Computed values

Compound  Space group  Method  Computed band gap [eV]
CsAcSiO4  Pnma  HSE06  6.33